r²SCAN run on Ge at the Σ3 (110) twist grain boundary in bcc Mo, substituting on the most open Mo site, one solute atom per 0.84 nm² (remark: this method missed its lab check) finished: solute binding energy relative to a substitutional site in bulk Mo, negative if bound = 0.01 eV